First-principles data

Task: estimate the the study of adsorption in BEEF-vdW (on RPBE's structures) result for the (001) surface of Fe3Pt5Al [C2] (slab: large).
Answer: Bayesian error estimate σ for the adsorption energy of oxygen (BEEF-vdW) 0.20 eV